amorphous HfO2 with 6.7 OH per nm², reaction O-H* + Hf(NMe2)4 → O-Hf(NMe2)3* + HNMe2 (Hf(NMe2)4 = tetrakis(dimethylamido)hafnium) at a full inhibitor layer of CF3C2H4SH (bound by CF3C2H4SH + OH* → C3H4SF3* + H2O; 3.3 per nm²), 1.19 nm² cell
functional: rev-vdW-DF2//r2SCAN+rVV10
remark: not checked against measurements; one patch of a glass that a learned potential made
energy of the adsorbed products relative to the separated reactants: -0.11 eV

non-crystalline SiO$_{2}$ with 4.1 surface OH groups per square nanometer, HfCl4 adsorbed on a full inhibitor layer of phenylphosphonic acid (bound by PhPO3H2 + OH* → PC6H6O3* + H2O; 3.4 per nm²), less one molecule per cell,, 1.45 nm² supercell, gas pressure 10 Pa
functional: transition-state theory on HSE06-D3(BJ)//r2SCAN+rVV10
remark: not checked against measurements; one patch of a glass that a learned potential made; the slab has a lower form; with estimated vibrations
log10(equilibrium coverage) of the molecularly adsorbed species at 250 °C, as a fraction of sites and with reactions neglected: 0.0